{"formula": "α-cristobalite SiO2(101) with 4.9 single silanols per nm²", "case": "N atom (in C8H17CoN2; bonded to 2 C and Co; accepting an H bond from O; one of 2 alike) of the adsorbed product of the step O-H* + Co(iPr-amd)2 → O-Co(iPr-amd)* + HiPr-amd (iPr-amd = N,N'-diisopropylacetamidinato), coverage 0.61 per nm²", "xc": "PBEsol ΔSCF on r2SCAN+rVV10 geometries", "remark": "not checked against measurements; the product may have lower forms", "shift in N 1s core ionisation energy relative to nitrogen attached to 3 H in NH3 gas [eV]": -2.07}
{"formula": "am-HfO2 with a surface OH concentration of 6.7 per nm²", "case": "N atom (in C4H13HfN2O; bonded to 2 C and Hf, and to Hf of the surface) of the adsorbed product of the step O-Hf(NMe2)3* + H2O → O-Hf(NMe2)2(OH)* + HNMe2 (earlier: Hf(NMe2)4 binds at O-H and loses NMe2 as HNMe2), coverage 0.84 per nm²", "xc": "PBEsol ΔSCF on r2SCAN+rVV10 geometries", "remark": "not checked against measurements; one small patch, and a learned potential made the glass; the product may have lower forms", "N 1s ΔBE (ref.: N bound to 2 C and 1 Hf in gaseous Hf[N(CH3)2]4) [eV]": -0.47}
{"formula": "Si(100)-(2×1) slab with one OH at the same end of every dimer in a row and one H at the opposite end", "case": "N atom (in C6H19AlN3; bonded to 2 C and Al; accepting an H bond from O) of reacted Al(NMe2)3 (turned into C6H19AlN3 (with H from the slab, on O)), coverage 0.85 per nm²", "xc": "r2SCAN ΔSCF on r2SCAN+rVV10 geometries", "remark": "not checked against measurements; the surface is metastable, as it has a lower form; other products may be lower", "N 1s core-electron binding energy shift (ΔCEBE) from N bonded to 2 C and Al in an isolated Al(NMe2)3 molecule [eV]": -0.70, "initial-state part of the N 1s shift (relative to N bonded to 2 C and Al in gaseous Al(NMe2)3) [eV]": 0.50, "final-state (screening) part of the N 1s shift (relative to N bonded to 2 C and Al in gaseous Al(NMe2)3) [eV]": -1.20}
{"formula": "GaN (gallium(III) nitride)", "case": "cadmium-gallium pair (Cd_Ga–Ga_i), charge 0, atom: N with 3 Ga at 1.90 Å and 1 Cd at 2.12 Å, 2.1 Å from the defect", "xc": "PBEsol ΔSCF on r2SCAN geometries", "remark": "such values missed their lab check", "ΔEB(N 1s) relative to the perfect crystal [eV]": -0.47}
{"formula": "bare AlN(10-10) surface", "case": "N atom (bonded to 2 C and Hf, and to Al of the surface; one of 3 alike) of intact adsorbed Hf(NMe2)4, coverage 0.59 per nm²", "xc": "PBEsol ΔSCF on r2SCAN+rVV10 geometries", "remark": "not checked against measurements; partly dissociated, with a bond stretched by over 18%", "N 1s ΔBE (ref.: N bound to 2 C and 1 Hf in gaseous Hf[N(CH3)2]4) [eV]": 0.58}